Computed values

CdCs4F8Fe (space group Cmmm, no. 65) / MS1 (remark: doubtful: it includes the strain energy of another functional's geometry) / formation energy per atom -2.52 eV atom⁻¹
N2Te3Y4 (space group C2/m, no. 12) / DFT-PBEsol / formation energy per atom -1.59 eV atom⁻¹
TiTaWAl (space group F-43m) / rMS-RPBEl (remark: doubtful: it includes the strain energy of another functional's geometry) / formation energy per atom -0.17 eV atom⁻¹
AgPS (space group Pnma, no. 62) / DFT (LDA) (remark: doubtful: it includes the strain energy of another functional's geometry) / formation energy per atom -0.13 eV atom⁻¹
Sc6AlN7 (space group I4/mmm) / MACE-MPA-0 (machine-learned potential) / formation energy per atom -1.80 eV atom⁻¹
PbSeTeZn (space group P3m1, no. 156), sheet, thickness 1 layer / r²SCAN+D3(BJ) / formation energy per atom -0.31 eV atom⁻¹
SrGaSi (space group P-6m2) / PET-OMAD-S (machine-learned potential) / formation energy per atom -0.50 eV atom⁻¹
Au2SbSr2 (space group P4/mbm, no. 127) / SOGGA / formation energy per atom -0.69 eV atom⁻¹